Computed values

Compound  Symmetry  Case  Functional  Remark  Result
(201)-oriented Zn2HfO4 surface  #12  top layer O, then Zn  DFT-r2SCAN  -  out-of-plane displacement of outer oxygen atoms (positive away from the slab centre) 0.00 Å
RuPS  #14  missing sulfur atom (V_{S})  r2SCAN with HSE06 band edges  -  (-1/-2) level relative to the valence band maximum 0.99 eV; (-1/-2) level's depth below the conduction band minimum 0.24 eV
Ba2GaNbO6  #225  lanthanum dopant on a barium site (La_{Ba})  r2SCAN with HSE06 band edges  further charges may be stable  emission FWHM at 300 K for hole capture in charge state 0 0.63 eV
Ca3Al3NbSi2O14  P321  Ti on Nb's site  r2SCAN with HSE06 band edges  further charges may be stable  free-to-bound emission linewidth at 300 K (electron capture in charge state 0) 0.77 eV
LiTaF6  R-3  (10-14) surface, ending in half a plane of F over half a plane of F and LiTaF2  DFT-r2SCAN  -  E_surf 0.25 J/m^2
Hf3N4  C2/m  (100) surface, ending in half a plane of Hf over N, from the bulk band edges  DFT-HSE06  -  ionization potential (IP) 2.65 eV
(130)-oriented Sc3AlO surface  #63  top layer Al, then 3 Sc  DFT-r2SCAN  -  direction-averaged surface stress (tensile positive) 1.1 N/m
(101)-oriented AgCuIn2S4 surface  #82  top layer Cu, then S, from the bulk band edges  DFT-HSE06  -  electron affinity 4.87 eV
DyPSe3S  #2  zirconium dopant on a dysprosium site (Zr_{Dy})  r2SCAN+rVV10 with HSE06 band edges  -  number of unpaired electrons outside 4f shells in charge state +1 0.00; number of unpaired electrons outside 4f shells in charge state 0 1
elpasolite Cs2NaErCl6  -  cesium-on-sodium antisite defect (Cs_{Na})  r2SCAN+rVV10 with HSE06 band edges  further charges may be stable  unpaired electron number in the q = +1 state 1; unpaired electron number in the q = 0 state 0.00
GdTe2  #129  -  r2SCAN+rVV10  -  magnetization M 0.00 μ_B/atom
MoxRh1−xO2 (x = 0.75)  #136  random alloy  r2SCAN+U  -  ΔE_f -1.82 eV per atom